DFT results

corundum (aluminum(III) oxide), Sb substitutional on Al, charge -3, spin 1/2, about C1 symmetry, nucleus: Al with 6 O at 1.86 to 2.06 Å, 2.75 Å from the atom with the most spin by HSE06 (remark: this charge is never the stable one; the isotropic part lacks core polarization) -> smallest-magnitude principal value of the ²⁷Al hyperfine tensor 88.6 MHz, intermediate-magnitude principal value of the ²⁷Al hyperfine tensor 89.1 MHz, ²⁷Al principal hyperfine constant Aii (largest in magnitude) 114 MHz